[r2SCAN] Sc2AuC [P63/mmc]: plasma frequency = 2.97 eV, vF,rms = 3.38 ×10⁵ m/s, ρλ = 20.3 ×10⁻¹⁶ Ω m², minimum plasma frequency = 1.63 eV, max. plasma freq. = 3.45 eV, product of resistivity and electron mean free path along the most favourable axis = 15.0 ×10⁻¹⁶ Ω m²
[r2SCAN] orthorhombic CuGa4RuSc2 [Amm2, #38]: plasma frequency = 3.73 eV, vF,rms = 4.08 ×10⁵ m/s, ρλ = 15.4 ×10⁻¹⁶ Ω m², minimum plasma frequency = 2.79 eV, max. plasma freq. = 4.79 eV, product of resistivity and electron mean free path along the most favourable axis = 9.78 ×10⁻¹⁶ Ω m²
[r2SCAN] monoclinic CmIrO4 [P21/c, #14]: plasma frequency = 1.03 eV, vF,rms = 1.35 ×10⁵ m/s, ρλ = 67.3 ×10⁻¹⁶ Ω m², minimum plasma frequency = 0.81 eV, max. plasma freq. = 1.23 eV, product of resistivity and electron mean free path along the most favourable axis = 52.1 ×10⁻¹⁶ Ω m²
[r2SCAN] orthorhombic BiSn3Ti12 [Pmmm, #47]: plasma frequency = 2.50 eV, vF,rms = 2.36 ×10⁵ m/s, ρλ = 21.1 ×10⁻¹⁶ Ω m², minimum plasma frequency = 2.42 eV, max. plasma freq. = 2.56 eV, product of resistivity and electron mean free path along the most favourable axis = 19.6 ×10⁻¹⁶ Ω m²
[r²SCAN+rVV10] Ba12Pd5Pt [C2/m]: plasma frequency = 2.16 eV, vF,rms = 4.29 ×10⁵ m/s, ρλ = 46.4 ×10⁻¹⁶ Ω m², minimum plasma frequency = 2.13 eV, max. plasma freq. = 2.20 eV, product of resistivity and electron mean free path along the most favourable axis = 42.6 ×10⁻¹⁶ Ω m²
[r2SCAN] tetragonal GaRuTi [I4mm, #107]: plasma frequency = 2.44 eV, vF,rms = 3.16 ×10⁵ m/s, ρλ = 28.0 ×10⁻¹⁶ Ω m², minimum plasma frequency = 2.39 eV, max. plasma freq. = 2.55 eV, product of resistivity and electron mean free path along the most favourable axis = 26.5 ×10⁻¹⁶ Ω m²
[r2SCAN] La2Ag5Zn12 [R-3m]: plasma frequency = 4.15 eV, vF,rms = 5.63 ×10⁵ m/s, ρλ = 17.0 ×10⁻¹⁶ Ω m², minimum plasma frequency = 4.02 eV, max. plasma freq. = 4.41 eV, product of resistivity and electron mean free path along the most favourable axis = 15.0 ×10⁻¹⁶ Ω m²
[r2SCAN] tetragonal InLaY2 [P4/mmm, #123]: plasma frequency = 3.45 eV, vF,rms = 4.78 ×10⁵ m/s, ρλ = 20.3 ×10⁻¹⁶ Ω m², minimum plasma frequency = 2.02 eV, max. plasma freq. = 3.98 eV, product of resistivity and electron mean free path along the most favourable axis = 15.5 ×10⁻¹⁶ Ω m²
[r2SCAN] orthorhombic As3Ni2Pd4 [Amm2, #38]: plasma frequency = 3.97 eV, vF,rms = 3.78 ×10⁵ m/s, ρλ = 13.4 ×10⁻¹⁶ Ω m², minimum plasma frequency = 3.76 eV, max. plasma freq. = 4.16 eV, product of resistivity and electron mean free path along the most favourable axis = 12.8 ×10⁻¹⁶ Ω m²
[r2SCAN] monoclinic Fe6Mn6Zr [Cm, #8]: plasma frequency = 2.52 eV, vF,rms = 2.53 ×10⁵ m/s, ρλ = 22.0 ×10⁻¹⁶ Ω m², minimum plasma frequency = 2.35 eV, max. plasma freq. = 2.70 eV, product of resistivity and electron mean free path along the most favourable axis = 19.9 ×10⁻¹⁶ Ω m²
[r2SCAN] tetragonal B2Ir2Pt [I4/mmm, #139]: plasma frequency = 6.49 eV, vF,rms = 6.89 ×10⁵ m/s, ρλ = 8.57 ×10⁻¹⁶ Ω m², minimum plasma frequency = 1.68 eV, max. plasma freq. = 7.86 eV, product of resistivity and electron mean free path along the most favourable axis = 5.88 ×10⁻¹⁶ Ω m²
[r2SCAN] Sc4NiZn2Ga [R-3m]: plasma frequency = 3.64 eV, vF,rms = 3.86 ×10⁵ m/s, ρλ = 15.6 ×10⁻¹⁶ Ω m², minimum plasma frequency = 3.63 eV, max. plasma freq. = 3.66 eV, product of resistivity and electron mean free path along the most favourable axis = 15.6 ×10⁻¹⁶ Ω m²